DFT results

Task: estimate the r2SCAN, Reuss's bound at 300 K result for VFeSi2 [P21].
Answer: Reuss bulk modulus at 300 K by r2SCAN 155.4 GPa

Q: What does r2SCAN+rVV10 give for BiThTe (001) [P4/nmm]?
A: The surface energy is 0.59 J/m2.

Task: estimate the phonons alone in r2SCAN, at 300 K result for La5AlTe4 [I4/m].
Answer: mean free path of electrons at 300 K in r2SCAN 7.7 nm

Q: What does G0W0@r2SCAN give for L12 Pd3Sn (start: r²SCAN)?
A: The quasiparticle weight Z at the Fermi level by G0W0 from r2SCAN is 0.70, the narrowing of the bands at the Fermi level by G0W0 from r2SCAN is 3 % and the occupied bandwidth by G0W0 from r2SCAN is 6.60 eV.

Q: What does Boltzmann equation in r2SCAN+U, with O's mass set to 58.7 give for NiO [Fm-3m] (temperature: 300, grain: 50, mass of: O, mass: 58.7) (remark: without scattering by spins)?
A: The mean lattice thermal conductivity at 300 K by the Boltzmann equation in r2SCAN+U, with one element's mass changed is 45.29 W/(m K), the lattice thermal conductivity in its best direction at 300 K by the Boltzmann equation in r2SCAN+U, with one element's mass changed is 45.29 W/(m K), the lattice thermal conductivity in its worst direction at 300 K by the Boltzmann equation in r2SCAN+U, with one element's mass changed is 45.29 W/(m K), the ratio of the best direction's lattice thermal conductivity to the worst's at 300 K by the Boltzmann equation in r2SCAN+U, with one element's mass changed is 1.00, the mean lattice thermal conductivity with one isotope of each element at 300 K by the Boltzmann equation in r2SCAN+U, with one element's mass changed is 48.37 W/(m K) and the lattice thermal conductivity along a at 300 K by the Boltzmann equation in r2SCAN+U, with one element's mass changed is 45.29 W/(m K).

Q: What does DFT (r2SCAN) give for CuZn3GaS5 (01-2) [P1]?
A: The surface energy is 0.50 J/m2.

Q: What does DFT (r2SCAN) give for Sc5MgIn3 (11-22) [P63/mcm]?
A: The work function is 3.81 eV.

Q: What does DFT (r2SCAN) give for Ti2MoAu [P4/mmm]?
A: The formation energy is -0.37 eV/atom.